{"formula": "Cd1 F6 Hf1", "sg": "P4/mmm", "case": "-2.25% biaxial strain in the (001) plane", "xc": "HLE17", "index of refraction at 193 nm": 1.608, "extinction coefficient at 193 nm": 0.024}
{"formula": "Cu2 Pd3 Sr1", "sg": "P6/mmm", "xc": "DFT-r2SCAN", "remark": "doubtful: two programs disagree under PBEsol", "index of refraction at 193 nm": 1.017}